First-principles data

- N diffusion along the Σ11 [1-10] symmetric tilt boundary with a (113) boundary plane in fcc Ag: r2SCAN (remark: this method missed its lab check) segregation energy from its most stable site in bulk Ag (negative if bound) -0.37 eV